r2SCAN + Landauer transport gives B_i at the Σ9(221)[1$\bar{1}$0] STGB in RuAl (CsCl type) (3.75 solutes per nm² of boundary) (remark: this method missed its lab check on pure metals' clean boundaries; may not be converged) a specific resistance added to the clean boundary's of 0.311 fΩ m², a specific resistance of 1.16 fΩ m², a mean electron reflection probability of 61.6 % and a Landauer conductance per area of 0.5301 ×10¹⁵ S/m².
r2SCAN+rVV10 gives the reaction Si-Si + NH3 → Si-NH2 + H-Si of one molecule with one Si-Si bond in amorphous Si$_{44}$O$_{66}$ (SiOₓ, x = 1.5) (at one 2.36 Å bond picked for a low product, with the attacked Si bonded to 2 O and 2 Si, and the leaving Si to 2 O and 2 Si at angles of 97°, 115° and 117° to the bond) (remark: not checked against measurements; the glass is a bond-switching model) an energy of the molecule beside the bond before it reacts (relative to the free gas and the empty glass) of -0.69 eV.
HSE06 gives O interstitial defect in amorphous InGaZnO$_{4}$, cooling rate = 270 K/ps (at a site where it rests at charge 0 as a peroxide ion, with O bonded to In at 2.16 Å, In at 2.19 Å, Zn at 2.37 Å, and O bonded to Zn at 1.96 Å, Zn at 2.06 Å, Fermi level at the conduction band minimum, against ½O2) (remark: a learned potential made the glass; not checked against measurements, and a related check on crystals missed; a single hole may be bound too weakly; one site in one model; a lower form of another sort isn't counted) a formation energy (charge -1) of 0.34 eV.
PBEsol on r2SCAN geometries predicts that a single interstitial Mo atom in a-Zr$_{2}$Al$_{2}$O$_{7}$ (q = 0, average of the lowest-energy sites of the cells) (remark: not checked against measurements; a learned potential made the glass) has a solution energy (against bulk Mo) of 3.33 eV and a solution energy (against a free Mo atom) of -3.79 eV.
HSE06 gives the Ti–vacancy complex ($\mathrm{Ti_{Ga}}$–$\mathrm{V_{Ga}}$) in β-Ga$_{2}$O$_{3}$ (C2/m) (charge 0, spin 1, on the Ga site with 4 O at a mean 1.84 Å and the Ga site with 4 O at a mean 1.84 Å, about C2h symmetry, nucleus: O with 4 Ga at 1.88 to 2.10 Å, 2.74 Å from the atom with the most spin, mean of 4 alike) a principal ¹⁷O hyperfine value (smallest in size) of 0.22 MHz, a principal ¹⁷O hyperfine value (middle in size) of 0.23 MHz, a principal ¹⁷O hyperfine value (largest in size) of -6.80 MHz and a core-polarization part of the isotropic ¹⁷O hyperfine coupling of 1.81 MHz.
HSE06 gives substitutional Cl on the P site in zinc-blende AlP (F$\bar{4}$3m) (remark: may be too deep; a less sure level) a transition level above valence band (+2/+1) of 1.79 eV, a transition level below conduction band (+2/+1) of 0.49 eV, a transition level above valence band (+1/0) of 2.14 eV and a transition level below conduction band (+1/0) of 0.14 eV.
LDA predicts that anatase-phase TiO$_{2}$ in which tin replaces 1 of the titanium atoms in 8 formula units ((001)-oriented film under +2% biaxial strain, space group P$\bar{4}$2m, axes of the ideal anatase cell with a ≤ b) (remark: the same calculation in r2SCAN+rVV10 missed its lab check; functionals disagree on whether it's polar; r2SCAN+rVV10 missed a lab check of how strain shifts anatase's soft mode) has a soft-mode frequency along a of 91 cm-1, a soft-mode frequency along b of 91 cm-1, a soft-mode frequency along c of 310 cm-1, a soft-mode share of the ionic permittivity along a of 0.44, a soft-mode share of the ionic permittivity along b of 0.44 and a soft-mode share of the ionic permittivity along c of 0.27.
LAK on r2SCAN geometries predicts that an O atom (bonded to 3 In and 1 Ga; 3.99 Å from the defect) at interstitial H (charge +1; as a hydroxyl; nearest metals In at 2.4 Å, In at 2.6 Å, In at 2.7 Å, In at 2.7 Å and Ga at 2.9 Å) in amorphous indium-gallium oxide (2:1 In:Ga) (remark: such values missed their lab check; a learned potential made the glass) has a quadrupole coupling C_Q of ¹⁷O of -1.55 MHz.
LAK on r2SCAN geometries gives an O atom (bonded to 2 In and 1 Ga at 1.81 to 2.20 Å) in amorphous In-Ga-Zn oxide (In:Ga:Zn = 4:1:1) (defect-free, quenched sample 3) (remark: such values missed their lab check; a learned potential made the glass) a quadrupole coupling C_Q of ¹⁷O of -3.32 MHz.
HSE06 on r2SCAN+rVV10 geometries gives a 5-layer stack of MoS2 in AbA BcB CaC AcA CbC stacking (stacking listed bottom to top, anions in uppercase) (remark: not checked against measurements) a theoretical band gap of 1.5 eV.
PBE0-D3(BJ)//ωB97X-D3(BJ) predicts that the gas-phase dissociative electron attachment e⁻ + OsS2 → OsS + S⁻ (remark: not checked against measurements) has a thermochemical threshold energy at 0 K of 2.85 eV.
r²SCAN predicts that an unsupported Ø 1.73 nm nanowire with [111] axial orientation, made of Nb (Im$\bar{3}$m) (37 atoms per period) (remark: magnetic here, unlike the bulk, perhaps spuriously; functionals differ widely on its moments; its moments gain little, and may vanish with more k-points; another spin state competes) has a density of states at the Fermi level of 1.04 states/(eV atom).
rev-vdW-DF2//r2SCAN+rVV10 gives the reaction O-H* + WCl5 → O-WCl4* + HCl at a full inhibitor layer of aniline (bound by aniline + OH* → C6H6N* + H2O; 4.5 per nm²), less one molecule per cell, on amorphous Al$_{2}$O$_{3}$ surface bearing 7.2 OH groups per nm² (supercell area of 1.11 nm²) (remark: not checked against measurements; a surface atom is drawn up, over an unknown barrier; an unconfirmed saddle; one patch of a glass that a learned potential made; the slab has a lower form) a transition-state energy (relative to the separated reactants) of 1.22 eV, an activation barrier (from the adsorbed state) of 1.78 eV and a shift of the transition-state energy by the inhibitor (inhibited less uninhibited surface, each at its best site) of 2.43 eV.
rev-vdW-DF2//r2SCAN+rVV10 predicts that the reaction SiMe3(NMe2) → SiMe3* + NMe2* (dissociative adsorption) on Al(111) clean surface (surface supercell of 1.10 nm²) (remark: not checked against measurements) has an adsorption energy before reaction (negative if bound) of -0.71 eV and a reaction energy (from the separated reactants to the product) of -0.23 eV.
vdW-DF2 predicts that ScCp3 adsorbed on bare Cu(111) (coverage 1.14 per nm², intact) (remark: the same calculation in r2SCAN+rVV10 missed its lab check; partly dissociated, with a bond stretched by over 18%) has an adsorption energy (negative if bound) of -0.72 eV.
PBEsol on HSE06 geometries predicts that the vacancy–vacancy complex ($\mathrm{V_{O}}$–$\mathrm{V_{Si}}$) in N$_{2}$OSi$_{2}$ (Cmc2$_{1}$) (charge 0, spin 1, about C1 symmetry, nucleus: Si with 1 O at 1.63 Å and 3 N at 1.69 to 1.74 Å, 1.69 Å from the atom with the most spin, the lower in isotropic coupling's size of 2 such) (remark: the ground state is unsure; the isotropic part lacks core polarization) has an isotropic ²⁹Si hyperfine coupling a of 12.5 MHz and an axial ²⁹Si hyperfine coupling b (A∥ = a + 2b) of -1.09 MHz.
HSE06 gives the vacancy–H complex ($\mathrm{V_{Ga}}$–$\mathrm{H_{i}}$) in zinc-blende AsGa (F$\bar{4}$3m) (charge -1, spin 1/2, about Cs symmetry, nucleus: H with 1 As at 1.51 Å, part of the defect, 2.86 Å from the atom with the most spin) (remark: probably depends on the cell's size) a principal ¹H hyperfine value (smallest in size) of 0.74 MHz, a principal ¹H hyperfine value (middle in size) of 2.24 MHz and a principal ¹H hyperfine value (largest in size) of -2.63 MHz.
scalar-relativistic ωB97M-V gives an isolated pair of neutral Na and Mo atoms (lowest electronic state found, relative to the separate atoms) (remark: not checked against measurements) an interaction energy (0.5 Å apart) of 935.4 eV, an interaction energy (0.6 Å apart) of 514.5 eV, an interaction energy (0.7 Å apart) of 299.5 eV, an interaction energy (0.8 Å apart) of 187.4 eV, an interaction energy (0.9 Å apart) of 124.2 eV and an interaction energy (1 Å apart) of 84.27 eV.
harmonic transition-state theory on r2SCAN+rVV10//rev-vdW-DF2 gives the surface reaction Ti(CH$_{3}$)Cl$_{3}$* + AlH$_{3}$* → Ti(CH$_{3}$)Cl$_{2}$* + AlH$_{3}$Cl* on the Al-terminated γ-TiAl(110) surface (remark: the same calculation in rev-vdW-DF2 missed its lab check on barriers; the slab's lower magnetic state isn't used) a log10 of the forward rate constant in s⁻¹ (200 °C, per site at unit coverages) of -0.5, a log10 of the forward rate constant in s⁻¹ (300 °C, per site at unit coverages) of 1.9 and a log10 of the forward rate constant in s⁻¹ (400 °C, per site at unit coverages) of 3.6.
r2SCAN-D4//ωB97X-D3(BJ) predicts that the gas-phase dissociative ionization e⁻ + MePO3H2 → CH3PO2OH⁺ (rearranged) + H + 2 e⁻ (parent molecule: methylphosphonic acid) (remark: not checked against measurements) has a thermochemical threshold energy at 0 K of 12.51 eV.
HSE06 predicts that monoclinic (P21/c) Hf0.5Zr0.5O2 with Al on 6.25% of the cation sites, Gd on 6.25% of the cation sites and compensating vacancies on 3.12% of the O sites (stress-free, one quasi-random Hf14Zr14Al2Gd2O62 cell) (remark: a more distorted form of the stress-free monoclinic phase is lower) has a mean static permittivity (at fixed strain) of 18.2, a lowest principal static permittivity (at fixed strain) of 15.7, a middle principal static permittivity (at fixed strain) of 18.6 and a highest principal static permittivity (at fixed strain) of 20.3.
r2SCAN ΔSCF on HSE06 geometries gives an O atom (bonded to 2 Si at 1.64 to 1.70 Å with an angle of 128°; 3.2 Å from the defect's centre; 1.4 Å into the amorphous SiO2 from the Si/SiO2 interface at the channel's upper face) at a Si dangling bond (backed by three Si) (charge -1; 0.4 Å into the Si from the Si/SiO2 interface at the channel's upper face) in a stack of Si(001) channel with La-doped HfO$_{2}$/SiO$_{2}$ as gate dielectric (remark: atoms' shifts narrowly missed their lab check; one small model of the interface) a core-level O 1s binding-energy shift (relative to the mean line inside the amorphous SiO2 on the channel's upper face without the defect) of -1.33 eV.
rev-vdW-DF2//r2SCAN+rVV10 predicts that the reaction Al* + 3 F* + Al(CH3)3(g) → Al vacancy + AlF2(CH3)(g) + AlF(CH3)2(g) at a top Al atom (originally bonded to 4 F and 2 O) on amorphous-state AlOF (rebuilt surface structure, A$_{cell}$ = 1.39 nm²) (remark: r2SCAN+rVV10 missed its lab check on which materials etch; one site of one small amorphous model) has an overall reaction energy per atom removed of 4.24 eV.
HSE06 predicts that V_O in a-In-Ga-Zn-O (In:Ga:Zn = 3:1:2) (168-atom supercell, sample 3) (remark: a learned potential made the glass; not checked against measurements; the RPA puts such levels lower in energy) has a transition level below conduction band (+2/0, between each charge's most stable site) of -0.35 eV.